According to one-shot HSE06 on r²SCAN+rVV10 orbitals and geometries, a free-standing (010) film of 8 cation layers cut from polar orthorhombic (Pca21) HfO2 (polar axis c, with 2 H2O taken up on each face per 26 Å² cell) (remark: the same calculation in r2SCAN+rVV10 missed its lab check) has a γ$_{surf}$ (mean of both faces, relative to the crystal and free H2O at 0 K) of -0.1 J m⁻² and an adsorption energy per H$_{2}$O relative to the bare film (negative if favorable) of -1.643 eV.
At the r²SCAN on r²SCAN+rVV10 geometries level, a vacuum-separated Hf$_{0.5}$Zr$_{0.5}$O$_{2}$ (111) slab containing 6 cation layers and constructed from the monoclinic structure (space group P21/c) (layered order with Hf and Zr each on every other plane, no surface passivation) (remark: not checked against measurements) shows a γ$_{surf}$ (mean of both faces) of 1.4 J m⁻², a ΔE vs. bulk monoclinic (P21/c) of 359.4 meV per cation and a magnitude of the vacuum-level step across the film of 0.02 eV.